DFT results

gas-phase dissociative ionization e⁻ + HfMeF → HfF + CH3⁺ + 2 e⁻ by r2SCAN-D4//ωB97X-D3(BJ) (remark: not checked against measurements; the spin-orbit correction may lower a closed shell slightly too much) → thermochemical threshold energy at 0 K 13.09 eV
gas-phase dissociative ionization e⁻ + AlMe2(OMe) → AlMe(OMe) + CH3⁺ + 2 e⁻ by CCSD(T)//ωB97X-D3(BJ) (remark: not checked against measurements) → thermochemical threshold energy at 0 K 13.33 eV
process e⁻ + Ir(OH)3 → Ir(OH)2⁻ + OH (DEA, gas phase) by B2GP-PLYP-D3(BJ)//ωB97X-D3(BJ) (remark: not checked against measurements) → thermochemical threshold energy at 0 K 1.38 eV
gas-phase reaction e + InHBr2 → InHBr + Br⁺ + 2e by B2GP-PLYP-D3(BJ)//ωB97X-D3(BJ) (remark: not checked against measurements) → thermochemical threshold energy at 0 K 15.05 eV
gas-phase dissociative ionization e⁻ + AlMe(iBu) → AlMe + iBu⁺ (rearranged) + 2 e⁻ by ωB97M-V//ωB97X-D3(BJ) (remark: not checked against measurements) → thermochemical threshold energy at 0 K 7.94 eV
ZrH2F⁻ + F dissociation channel of electron attachment to an isolated ZrH2F2 molecule by r2SCAN-D4//ωB97X-D3(BJ) (remark: not checked against measurements; a ground state's spin is unsure) → thermochemical threshold energy at 0 K 6.07 eV
the gas-phase dissociative ionization e⁻ + Y(OH)3 → Y(OH)2⁺ + OH + 2 e⁻ by ωB97M-V//ωB97X-D3(BJ) (remark: not checked against measurements) → thermochemical threshold energy at 0 K 10.93 eV
gas-phase Mg(OAc)⁺ production via e⁻ + Mg(OAc)2 → Mg(OAc)⁺ + OAc + 2e⁻ by ωB97M-V//ωB97X-D3(BJ) (remark: not checked against measurements) → thermochemical threshold energy at 0 K 12.30 eV
the gas-phase ion-pair formation e⁻ + InMe(SMe) → In(SMe)⁺ + CH3⁻ + e⁻ by ωB97M-V//ωB97X-D3(BJ) (remark: not checked against measurements) → thermochemical threshold energy at 0 K 8.71 eV
gas-phase dissociative electron attachment e⁻ + GaMe3(CO) → GaMe3⁻ + CO by PBE0-D3(BJ)//ωB97X-D3(BJ) (remark: not checked against measurements) → thermochemical threshold energy at 0 K 0.31 eV
Co(CO)⁻ + H dissociation channel of electron attachment to an isolated CoH(CO) molecule by CCSD(T)//ωB97X-D3(BJ) (remark: not checked against measurements) → thermochemical threshold energy at 0 K 1.99 eV
reaction PH(SiH3)(g) + e⁻ → P(SiH3)(g) + H⁻(g) by B2GP-PLYP-D3(BJ)//ωB97X-D3(BJ) (remark: not checked against measurements) → thermochemical threshold energy at 0 K 2.66 eV
gas-phase dissociative electron attachment e⁻ + SiMe3(NHtBu) → SiMe3 + NHtBu⁻ by B2GP-PLYP-D3(BJ)//ωB97X-D3(BJ) (remark: not checked against measurements) → thermochemical threshold energy at 0 K 3.61 eV
dissociative ionization of gaseous SiH2(NSi2H6) by electron impact to give SiH2, rearranged NSi2H6⁺ and 2 outgoing electrons by CCSD(T)//ωB97X-D3(BJ) (remark: not checked against measurements) → thermochemical threshold energy at 0 K 9.50 eV
gas-phase dissociative electron attachment e⁻ + ZnMe(OSiH3) → ZnMe⁻ + SiH3O by r2SCAN-D4//ωB97X-D3(BJ) (remark: not checked against measurements) → thermochemical threshold energy at 0 K 3.77 eV
reaction SiH(CF3)(g) + e⁻ → Si(CF3)(g) + H⁻(g) by r2SCAN-D4//ωB97X-D3(BJ) (remark: not checked against measurements) → thermochemical threshold energy at 0 K 2.44 eV
gas-phase electron–MoFCl2 collision process yielding the MoCl2⁺ fragment ion, a neutral F atom and 2 free electrons by B2GP-PLYP-D3(BJ)//ωB97X-D3(BJ) (remark: not checked against measurements) → thermochemical threshold energy at 0 K 13.78 eV
gas-phase dissociative ionization e⁻ + NtBu → tBu⁺ + N + 2 e⁻, parent molecule: tert-butylnitrene by CCSD(T)//ωB97X-D3(BJ) (remark: not checked against measurements) → thermochemical threshold energy at 0 K 9.79 eV
gas-phase HCO⁺ production via e⁻ + CH2CHO → HCO⁺ + CH2 + 2e⁻, parent molecule: vinoxy radical by CCSD(T)//ωB97X-D3(BJ) (remark: not checked against measurements) → thermochemical threshold energy at 0 K 12.31 eV
gas-phase dissociative electron attachment e⁻ + Ti(SiMe3)Cl3 → TiCl3⁻ + SiMe3 by PBE0-D3(BJ)//ωB97X-D3(BJ) (remark: not checked against measurements) → thermochemical threshold energy at 0 K -0.21 eV
gas-phase dissociative electron attachment e⁻ + Ge(OEt)3 → Ge(OEt)2⁻ + OEt by ωB97M-V//ωB97X-D3(BJ) (remark: not checked against measurements; a structure keeps a stray imaginary mode) → thermochemical threshold energy at 0 K 1.14 eV
PbO⁻ + F dissociation channel of electron attachment to an isolated PbOF molecule by ωB97M-V//ωB97X-D3(BJ) (remark: not checked against measurements) → thermochemical threshold energy at 0 K 2.15 eV
gas-phase dissociative electron attachment e⁻ + Mo(SiMe3)F5 → Mo(SiMe3)F4 + F⁻ by ωB97M-V//ωB97X-D3(BJ) (remark: not checked against measurements; the neutral has a lower form) → thermochemical threshold energy at 0 K 0.29 eV
gas-phase CO⁺ production via e⁻ + HNCO → CO⁺ + NH + 2e⁻, parent molecule: isocyanic acid by r2SCAN-D4//ωB97X-D3(BJ) → thermochemical threshold energy at 0 K 17.90 eV
gas-phase reaction e + SnCl(OH)3 → Sn(OH)3 + Cl⁺ + 2e by r2SCAN-D4//ωB97X-D3(BJ) (remark: not checked against measurements) → thermochemical threshold energy at 0 K 16.67 eV
gas-phase reaction e + TeOCl → TeO + Cl⁺ + 2e by PBE0-D3(BJ)//ωB97X-D3(BJ) (remark: not checked against measurements) → thermochemical threshold energy at 0 K 15.58 eV
gas-phase dissociative electron attachment e⁻ + Ta(NtBu)H → Ta(NtBu)⁻ + H by PBE0-D3(BJ)//ωB97X-D3(BJ) (remark: not checked against measurements; a ground state's spin is unsure; lacks the spin-orbit correction) → thermochemical threshold energy at 0 K 2.04 eV
the gas-phase dissociative ionization e⁻ + RhF3 → RhF2⁺ + F + 2 e⁻ by CCSD(T)//ωB97X-D3(BJ) (remark: not checked against measurements) → thermochemical threshold energy at 0 K 13.34 eV
gas-phase dissociative ionization e⁻ + isoprene → CH3CCH2⁺ + C2H3 + 2 e⁻, parent molecule: 2-methyl-1,3-butadiene by CCSD(T)//ωB97X-D3(BJ) → thermochemical threshold energy at 0 K 12.37 eV
the gas-phase dissociative electron attachment e⁻ + Si(NMe2)2(OiPr) → Si(NMe2)2 + OiPr⁻ by B2GP-PLYP-D3(BJ)//ωB97X-D3(BJ) (remark: not checked against measurements) → thermochemical threshold energy at 0 K 1.27 eV
the gas-phase dissociative ionization e⁻ + WO2(OH)2 → WO2(OH)⁺ + OH + 2 e⁻ by ωB97M-V//ωB97X-D3(BJ) (remark: not checked against measurements) → thermochemical threshold energy at 0 K 14.29 eV
gas-phase dissociative ionization e⁻ + WCpH → WH⁺ + Cp + 2 e⁻ by CCSD(T)//ωB97X-D3(BJ) (remark: not checked against measurements) → thermochemical threshold energy at 0 K 12.13 eV